First-principles data

Q: What does DFT-r2SCAN give for Al4InLa2Zn3 (space group P-4m2)?
A: The spectral reflectance R(λ) at 450 nm is 60 %, the spectral reflectance R(λ) at 550 nm is 58 %, the spectral reflectance R(λ) at 633 nm is 58 % and the spectral reflectance R(λ) at 650 nm is 58 %.

Q: What does DFT-r2SCAN give for Ga2Si2Sr (space group I4/mmm)?
A: The volume is 20 Å³/atom.

Q: What does r2SCAN+U+rVV10 give for Cl8Fe2Tc (space group C2/m)?
A: The electron DOS effective mass is 10 m_0, the effective density of states in the conduction band at 300 K is 8.5e+20 cm^-3, the gap to the next-higher conduction band in the same spin channel is 0.02 eV, the mh is 11 m_0, the hole DOS mass mdh is 9.6 m_0 and the VB effective density of states at 300 K is 7.4e+20 cm^-3.

Q: What does DFT-r2SCAN give for AlBa4Mg3 (space group P4/mmm)?
A: The Bader partial charge averaged over Ba sites is 0.94 e, the Bader partial charge averaged over Mg sites is -0.82 e and the Bader partial charge averaged over Al sites is -1.31 e.

Q: What does r2SCAN+U give for barium chromate(V) (space group Cc)?
A: The K0 is 79 GPa.

Task: estimate the DFT-r2SCAN result for AgRh2Y4 (space group R-3m).
Answer: volume-normalized absorption cross section of a small nanosphere in water (400–700 nm) 22 μm²/μm³ and volume-normalized absorption cross section of a small nanosphere in water (700–1350 nm) 7.0 μm²/μm³

Task: estimate the r2SCAN+rVV10 result for Cs2I5In (space group I4mm).
Answer: calculated direct gap Eg^dir 1.93 eV and calculated band gap including spin-orbit coupling 1.66 eV

Q: What does r2SCAN+rVV10 give for antifluorite rubidium telluride?
A: The CBM effective mass is 0.32 m_0.